1. Si, Br_Si center: r²SCAN nearest-neighbour Br–Si distance, charge state 0 2.57 Å, Br off-site displacement, q = 0 0.50 Å
2. 4H-SiC, Br_C center, on the 2b site with 4 Si neighbours at a mean 1.88 Å: DD-RSH-CAM (remark: this charge state isn't settled) nearest-neighbour Br–Si distance, charge state -1 2.29 Å, Br off-site displacement, q = -1 0.06 Å